DFT results

| compound | space group | case | method | hole mass (harmonic mean over directions) [m_e] |
|---|---|---|---|---|
| LaTeBr | Pnma | - | DFT-PBEsol | 0.505 |
| LaYBr₃Cl₃ | No. 174 | 1/1 superlattice | DFT-PBE | 0.931 |